First-principles data

Task: estimate the r2SCAN meta-GGA result for Ni5InTe2 (I4/mmm).
Answer: formation energy -0.17 eV/atom

Q: What does r2SCAN meta-GGA give for RuGaAl (I4mm)?
A: The formation energy is -0.58 eV/atom.

Task: estimate the r²SCAN+rVV10 result for Ra4GeTe2 (I-42d).
Answer: formation energy -1.33 eV/atom

Task: estimate the r2SCAN meta-GGA result for CaLaAlHfO6 (P21).
Answer: formation energy -3.60 eV/atom

Task: estimate the r2SCAN meta-GGA result for Nb5Ge4 (P63/mcm).
Answer: formation energy -0.46 eV/atom

Q: What does HSE06 hybrid DFT give for Sr2TiGeO6 (Fm-3m)?
A: The formation energy is -2.80 eV/atom.

Q: What does r2SCAN meta-GGA give for Ca3Lu2Ge5 (Pbcm)?
A: The formation energy is -0.78 eV/atom.

Q: What does r2SCAN meta-GGA give for Sr2TaN3 (C2/c)?
A: The formation energy is -1.36 eV/atom.